Am2GeMoO8 (space group I-4) was studied in DFT-r2SCAN, where its convex hull distance ΔE_hull equals 0.0 meV atom⁻¹, its energy of cohesion equals 5.69 eV/atom, its D_calc equals 8.49 g cm⁻³ and its formation energy with SOC equals -2.647 eV/atom.
Within r²SCAN+U, CuLi2O2 (space group Immm) is found to have a principal EFG component V_zz at the Li site of -0.189 ×10²¹ V/m², an EFG asymmetry (Li) of 0.33, a Li NQCC (absolute value) of 0.183 MHz, a highest NQR transition frequency for Li of 0.093 MHz, a principal EFG component V_zz at the Cu site of -4.04 ×10²¹ V/m² and an EFG asymmetry (Cu) of 0.21.
Within DFT-r2SCAN, layered antiperovskite Na4OI2 is found to have a 11 component of the elastic stiffness tensor in Voigt notation of 47.9 GPa, a 12 component of the elastic stiffness tensor in Voigt notation of 14.3 GPa, a 13 component of the elastic stiffness tensor in Voigt notation of 12.5 GPa, a 33 component of the elastic stiffness tensor in Voigt notation of 39.2 GPa, a 44 component of the elastic stiffness tensor in Voigt notation of 11.3 GPa and a 66 component of the elastic stiffness tensor in Voigt notation of 19.1 GPa.
Within DFT-r2SCAN, TlPr3 (space group Pm-3m) is found to have an interband contribution to ε_2 at 0.5 eV of 52, an interband contribution to ε_2 at 0.75 eV of 40, an interband contribution to ε_2 at 1 eV of 38, an interband contribution to ε_2 at 1.25 eV of 35, an interband contribution to ε_2 at 1.5 eV of 35 and an interband contribution to ε_2 at 2 eV of 23.
Within DFT-r2SCAN, Nb2B (space group I4/mcm) is found to have a ρ × λ (worst axis) of 14.9 ×10⁻¹⁶ Ω m².
Sr2Ni3CuP4 (space group P-4m2) was studied in DFT-r2SCAN, where its formation enthalpy equals -0.78 eV/atom.
Sn3GaBa4 (space group Pmm2) was studied in DFT-r2SCAN, where its Ba 5d contribution to N(E_F) in states per eV per Ba atom equals 0.38, its Ga 4s contribution to N(E_F) in states per eV per Ga atom equals 0.015, its Ga 4p contribution to N(E_F) in states per eV per Ga atom equals 0.91, its Sn 5s contribution to N(E_F) in states per eV per Sn atom equals 0.010 and its Sn 5p contribution to N(E_F) in states per eV per Sn atom equals 0.15.
Within DFT-r2SCAN, Ca2Mg3Si4 (space group C2/m) is found to have a calculated VBM–CBM gap of 0.00 eV.
RbNpSn2Br8 (space group P2/m) was studied in r²SCAN+rVV10, where its m*_DOS (electrons) equals 2.5 m0, its effective density of states in the conduction band at room temperature equals 9.9e+19 per cm³, its energy of the next same-spin conduction band above the lowest conduction band equals 0.01 eV, its separation between the spin-up and spin-down conduction band minima equals 0.04 eV, its effective mass (holes) equals 6.7 m0 and its m_dh* equals 3.7 m0.
Ga3Na3GeO8 (space group R-3m) was studied in DFT-r2SCAN, where its average Bader volume per Na atom equals 7.9 Å3, its average Bader volume per Ga atom equals 7.2 Å3, its average Bader volume per Ge atom equals 6.2 Å3 and its average Bader volume per O atom equals 13.8 Å3.
C20H14O2S2 (space group C2/c) was studied in r²SCAN+rVV10 shifted to the HSE06 gap, where its photon energy at which the direct absorption coefficient reaches 1 μm⁻¹ equals 3.00 eV, its calculated offset of the absorption onset above the band gap equals 0.03 eV, its photon energy at which the direct absorption coefficient reaches 10 μm⁻¹ equals 3.00 eV, its linear absorption coefficient (direct transitions, 589 nm) equals 0.00 per μm and its maximum theoretical PV efficiency for a 0.5-micrometer-thick absorber (direct absorption only) equals 4.1 %.
Within r²SCAN+U+rVV10, TiKBr3 (space group P1) is found to have a mean atomic volume of 30.3 Å³ per atom.
Within DFT-r2SCAN, Rh2IrPt (space group P4/mmm) is found to have an optical dielectric constant (real part, 633 nm) of -33 and an Im(ε) at 633 nm of 32.
Within DFT-r2SCAN, Pb2ZnF6 (space group P42/ncm) is found to have an average Bader volume per Pb atom of 20.4 Å3, an average Bader volume per Zn atom of 8.3 Å3 and an average Bader volume per F atom of 13.0 Å3.
Within DFT-r2SCAN, In3PtSr (space group Pnma) is found to have a calculated band gap with SOC of 0.00 eV.
Within r²SCAN+rVV10, NbBaCsSe4 (space group P21/m) is found to have an energy spacing of the two uppermost valence bands of 0.08 eV.
Pt2Ba2Sb (space group C2/c) was studied in r²SCAN+rVV10, where its D(E_F) with spin-orbit interaction equals 0.61 per eV per atom.
Sc2BaS4 (space group Pnma) was studied in r²SCAN shifted to the HSE06 gap, where its calculated offset of the absorption onset above the band gap equals 0.63 eV, its photon energy at which the direct absorption coefficient reaches 10 μm⁻¹ equals 3.42 eV, its linear absorption coefficient (direct transitions, 589 nm) equals 0.00 per μm and its maximum theoretical PV efficiency for a 0.5-micrometer-thick absorber (direct absorption only) equals 6.0 %.
Within DFT-r2SCAN, AuGeAs (space group C2) is found to have an E_g (r2SCAN, no SOC) of 0.26 eV.
Within DFT-r2SCAN, IrCeH6 (space group R-3m) is found to have a m*_DOS (electrons) of 35 m0, an effective density of states in the conduction band at room temperature of 5.2e+21 per cm³, an energy of the next same-spin conduction band above the lowest conduction band of 0.00 eV, a separation between the spin-up and spin-down conduction band minima of 0.64 eV, an effective mass (holes) of 12 m0 and a m_dh* of 4.5 m0.
Within r²SCAN+rVV10, OsBaCl6 (space group R-3m) is found to have an in-plane (ab) electron effective mass of 7.9 m0 and an electron effective mass along [001] of 6.5 m0.
Within DFT-r2SCAN, Sn2CuPt4Ba (space group R-3m) is found to have a nearest-neighbour bond length d(Pt–Cu) of 2.55 Å, a nearest-neighbour bond length d(Pt–Sn) of 2.63 Å and a nearest-neighbour bond length d(Ba–Pt) of 3.43 Å.
CoTl2F6 (space group C2/m) was studied in r²SCAN+U, where its occupation n_6s per Tl atom equals 1.4, its occupied Tl 6s band center relative to the Fermi level equals -3.27 eV, its occupation n_6p per Tl atom equals 0.6, its occupied Tl 6p band center relative to the Fermi level equals -3.97 eV, its occupation n_3d per Co atom equals 6.6 and its occupied Co 3d band center relative to the Fermi level equals -5.71 eV.
HfRh6Ga (space group P4/mmm) was studied in DFT-r2SCAN, where its mean atomic volume equals 14.4 Å³ per atom.
Na3Mg2WO6 (space group C2/m) was studied in r²SCAN+U shifted to the HSE06 gap, where its long-wavelength limit of the optical refractive index n_∞ equals 1.91, its electronic dielectric constant equals 3.64, its optical constant n at 589 nm equals 1.91, its long-wavelength Δn equals 0.100, its Δn(589 nm) equals 0.306 and its photon energy at which the direct absorption coefficient reaches 1 μm⁻¹ equals 1.86 eV.
C6H22Cl4N2Sn (space group P-1) was studied in r²SCAN+rVV10, where its 24 component of the elastic stiffness tensor in Voigt notation equals -0.6 GPa, its 25 component of the elastic stiffness tensor in Voigt notation equals 2.5 GPa, its 26 component of the elastic stiffness tensor in Voigt notation equals -0.3 GPa, its 34 component of the elastic stiffness tensor in Voigt notation equals 3.1 GPa, its 35 component of the elastic stiffness tensor in Voigt notation equals 1.9 GPa and its 36 component of the elastic stiffness tensor in Voigt notation equals 0.3 GPa.
chalcopyrite ZnGeAs2 (space group I-42d) was studied in r²SCAN with spin–orbit coupling, where its VB split-off energy equals 0.30 eV, its spin splitting of the valence band equals 1 meV, its k-linear spin-splitting coefficient of the valence band equals 0.18 eV Å and its magnitude of the conduction-band spin splitting equals 0.00 meV.
Ir-193 Moessbauer spectrometry of Ga3Ir4ScLa2 (space group P-4m2) was studied in DFT-r2SCAN, where its average Mössbauer isomer shift (IS) referenced to iridium metal equals 0.81 mm/s.
Within DFT-HSE06, Tl3Tm2BiTe6 (space group C2/m) (remark: 4f levels left out) is found to have a calculated minimum direct energy gap of 1.26 eV.
AuHgKS2 (space group P2/c) was studied in r²SCAN with spin–orbit coupling, where its band gap E_g including spin-orbit coupling (r2SCAN) equals 1.80 eV.
Within r²SCAN+rVV10, La6AsP3Se2 (space group C2/m) is found to have an interband contribution to ε_2 at 3 eV of 5.9 and an interband contribution to ε_2 at 5 eV of 7.8.
Lu(CH3ON)2(HCO2)3 (space group C2) was studied in DFT-r2SCAN, where its ratio of bulk to shear moduli (K/G) equals 2.46, its longitudinal speed of sound equals 4.78 km/s, its shear wave velocity equals 2.45 km/s, its average acoustic velocity equals 2.75 km/s, its θ_D equals 385 K and its amorphous limit of the lattice thermal conductivity equals 1.2 W/mK.